Simulation summary

Task: estimate the r2SCAN ΔSCF on r2SCAN+rVV10 geometries result for a surface Y atom (bonded to 5 O, and to F of the adsorbate; 0.9 Å below the adsorbate-free surface's top heavy atom; one of 2 alike) beside reacted MoF6 (split into F5Mo (on O and Y) and F (on Y)) on C-type (bixbyite) Y$_2$O$_3$(111) without adsorbates (adsorbed at a surface density of 0.52 × 10¹⁴ per cm²) (remark: its lab check passed, but had no case like this; other products may be lower; less sure for a transition metal in a compound).
Answer: Y 3d5/2 chemical shift referenced to the substrate's own Y 3d5/2 line 0.36 eV, Y 3d5/2 initial-state shift vs. the substrate line 0.24 eV and relaxation contribution to the Y 3d5/2 chemical shift with respect to the substrate peak 0.12 eV